When wurtzite AlN co-doped with Zn (8.33% of cation sites) and Ta (4.17% of cation sites) (zero stress, single Al42Zn4Ta2N48 SQS, monodomain state) is calculated with HSE06 hybrid DFT (remark: the same calculation in r2SCAN+rVV10 missed its lab check), the piezoelectric strain constant d33 is 6.4 pm/V, the piezoelectric strain constant d31 is -2.5 pm/V, the piezoelectric strain constant d15 is -2.7 pm/V and the d33,f (clamped film, along c) is 4.67 pm/V.

We ran transition-state theory on rev-vdW-DF2//r2SCAN+rVV10 on the reaction O-H* + ZrCp(NMe2)3 → O-Zr(NMe2)3* + CpH (ZrCp(NMe2)3 = (cyclopentadienyl)tris(dimethylamido)zirconium) on amorphous SiO2 with 4.1 OH per nm² (1.45 nm² cell, gas at 10 Pa) (remark: this method missed its lab check on sticking probabilities; a lower path may exist; one patch of a glass that a learned potential made; the saddle may be that of another motion; the slab has a lower form; with estimated vibrations) and found that its log10 of the surface reaction rate constant relative to the adsorbed state, k in s⁻¹, T = 250 °C is -3.5.